MnFe6Co (#123), P4/mmm-ordered, unlike-pair fraction 100% by GGA-PBEsol (remark: doubtful: it includes the strain energy of another functional's geometry) -> energy measured from that of the P4/mmm ordering with an unlike-pair fraction of 0% 6.445 meV/atom